- triclinic Li3Ga(BO3)2 (P-1, no. 2), at 600 K: r2SCAN meta-GGA frequency below which phonons contribute 50% of κL 66 1/cm, frequency below which phonons contribute 90% of κL 185 1/cm
- hexagonal W2MoS6 (P-6m2, no. 187): r²SCAN+rVV10 and r²SCAN position of the strongest infrared absorption band 385 1/cm, IR intensity of the most intense mode 38.8 km/mol, total IR intensity 59.1 km/mol, ωLO,max 473 1/cm